| Formula | System | Functional | Remark | Base-10 logarithm of the uptake rate on W(110) relative to Si₃N₄ at 250 °C | Base-10 logarithm of the uptake rate on W(110) relative to Si₃N₄ at 400 °C |
|---|---|---|---|---|---|
| bare W(110) against amorphous Si₃N₄ having 4.3 NH₂ and 4.3 NH sites per nm² | initial uptake of MoF6 after the inhibitor bis(dimethylamino)dimethylsilane (100 Pa; a layer with a one-molecule gap in each cell wherever it stays), precursor gas at 10 Pa | transition-state theory on optB88-vdW//r2SCAN+rVV10 (no better than guessing on published processes) | r2SCAN+rVV10 missed its lab check on sticking probabilities; first steps on ideal surfaces, not a film's selectivity; one patch of a glass that a learned potential made; the slab has a lower form; this approach missed its lab check on selectivity; uptake on W(110) may be too high | 0.5 | 1.8 |